DFT results

Crystal & Case & Theory & Remark & Result \\
\hline
m-HfO2(-111) with surface hydroxyls present as bridging OH (2.3 nm⁻²) and terminal OH (2.3 nm⁻²) & reaction [C6H6N]* + MoCl5 → Cl* + [C6H6N]MoCl4 at a full inhibitor layer of aniline (bound by aniline + OH* → C6H6N* + H2O; 4.6 per nm²), at a gas pressure of 10 Pa, in a 1.31 nm² simulation cell & transition-state theory on rev-vdW-DF2//r2SCAN+rVV10 & not checked against measurements; a higher saddle may lie on the way; an unconfirmed saddle; with estimated vibrations & log10 of the net rate per site in s⁻¹ at 250 °C, for this reaction in the absence of competing ones -29.2; log10 of the net rate per site in s⁻¹ at 400 °C, for this reaction in the absence of competing ones -22.9; log10 of the net rate per site in s⁻¹ at 550 °C, for this reaction in the absence of competing ones -18.8 \\
OH-terminated amorphous SiO2 (4.1 OH nm⁻²) & reaction [C2H3O2]* + Mo(MeCp)(CO)2(NO) → [C2H3O2]Mo(MeCp)(CO)(NO)* + CO (Mo(MeCp)(CO)2(NO) = dicarbonyl(methylcyclopentadienyl)(nitrosyl)molybdenum) at a full inhibitor layer of acetic acid (bound by AcOH + OH* → C2H3O2* + H2O; 3.4 per nm²), at a gas pressure of 10 Pa, in a 1.45 nm² simulation cell & transition-state theory on r2SCAN+rVV10 & not checked against measurements; from a constrained structure, not a true saddle; one patch of a glass that a learned potential made; the slab has a lower form; with estimated vibrations & log10 of the net rate per site in s⁻¹ at 150 °C, for this reaction in the absence of competing ones -11.7; log10 of the net rate per site in s⁻¹ at 250 °C, for this reaction in the absence of competing ones -9.7; log10 of the net rate per site in s⁻¹ at 350 °C, for this reaction in the absence of competing ones -8.3 \\